Simulation summary

γ-Ca2SiO4 (Pnma) / r2SCAN+U / ρ: 2.98 g cm⁻³ / energy relative to competing phases: -24 meV per atom [experimental value: density = 2.97 g/cm³ (γ, 298 K)]